DFT results

| Compound | Space group | Method | Result |
|---|---|---|---|
| MnPd3Te8 | C2/m | r2SCAN+rVV10 | mean Bader basin volume (Mn) 12.7 Å³; mean Bader basin volume (Pd) 18.2 Å³; mean Bader basin volume (Te) 29.0 Å³ |
| Ti<sub>3</sub>VGa<sub>2</sub> | Cmmm, orthorhombic | r2SCAN meta-GGA | mean Bader basin volume (Ti) 12.2 Å³; mean Bader basin volume (V) 15.5 Å³; mean Bader basin volume (Ga) 20.8 Å³ |
| Pd5AuGa6 | Cmmm | r2SCAN meta-GGA | mean Bader basin volume (Pd) 16.9 Å³; mean Bader basin volume (Au) 19.7 Å³; mean Bader basin volume (Ga) 12.5 Å³ |
| Sc<sub>2</sub>Pt<sub>3</sub>Si<sub>2</sub> | Pbam, orthorhombic | r2SCAN meta-GGA | mean Bader basin volume (Sc) 10.4 Å³; mean Bader basin volume (Pt) 22.6 Å³; mean Bader basin volume (Si) 11.8 Å³ |
| Ra2HIO6 | Cm | r2SCAN meta-GGA | mean Bader basin volume (Ra) 26.9 Å³; mean Bader basin volume (H) 2.5 Å³; mean Bader basin volume (I) 8.6 Å³; mean Bader basin volume (O) 15.5 Å³ |
| As<sub>2</sub>O<sub>3</sub> | P2<sub>1</sub>, monoclinic | r2SCAN+rVV10 | mean Bader basin volume (As) 17.2 Å³; mean Bader basin volume (O) 15.1 Å³ |
| Ba<sub>2</sub>Pd(OH)<sub>6</sub> | P2<sub>1</sub>/c, monoclinic | r2SCAN meta-GGA | mean Bader basin volume (Ba) 23.7 Å³; mean Bader basin volume (Pd) 17.1 Å³; mean Bader basin volume (O) 15.2 Å³; mean Bader basin volume (H) 1.9 Å³ |
| La<sub>4</sub>B<sub>6</sub>O<sub>15</sub> | C2/c, monoclinic | r2SCAN meta-GGA | mean Bader basin volume (La) 18.0 Å³; mean Bader basin volume (B) 1.2 Å³; mean Bader basin volume (O) 12.6 Å³ |
| BaScS<sub>2</sub>F | P4/mmm, tetragonal | r2SCAN meta-GGA | mean Bader basin volume (Ba) 25.9 Å³; mean Bader basin volume (Sc) 9.5 Å³; mean Bader basin volume (S) 29.2 Å³; mean Bader basin volume (F) 14.5 Å³ |
| Zr<sub>3</sub>Rh<sub>2</sub>Ga<sub>4</sub> | P-6, hexagonal | r2SCAN meta-GGA | mean Bader basin volume (Zr) 14.5 Å³; mean Bader basin volume (Rh) 21.2 Å³; mean Bader basin volume (Ga) 17.2 Å³ |
| PdAg<sub>8</sub> | I4/mmm, tetragonal | r2SCAN meta-GGA | mean Bader basin volume (Pd) 17.5 Å³; mean Bader basin volume (Ag) 16.9 Å³ |
| Hf2Co3Sn2 | R3m | r2SCAN meta-GGA | mean Bader basin volume (Hf) 14.2 Å³; mean Bader basin volume (Co) 15.1 Å³; mean Bader basin volume (Sn) 21.0 Å³ |